laitakarite (Bi4Se2S) / HSE06 with spin-orbit coupling / topological gap (HSE06): 0.00 eV